Within r2SCAN, SnCaHf2O6 (Amm2) (on the lattice of SnSrHf2O6) is found to have a computed band gap of 3.7 eV.
LaTeCl (P4/nmm) (-2.4% [110] uniaxial strain) was studied in PET-OMat-S (machine-learned potential), where its lowest zone-centre optic mode frequency (negative when imaginary) equals 56.90 cm-1.